Calculated properties

## bare (0001)-oriented ruthenium surface, F atom (bonded to 3 Ru of the surface; one of 2 alike) of the adsorbed product of the step WF5* → WF4* + F* (earlier: WF6 dissociates at its bond to F), adsorbate coverage of 0.99 per nm²
r2SCAN+rVV10 results
remark: the product may have lower forms
shortest bond length F-Ru (to the surface): 2.22 Å
longest bond length F-Ru (to the surface): 2.26 Å
height above the adsorbate-free surface's top heavy atom: 1.6 Å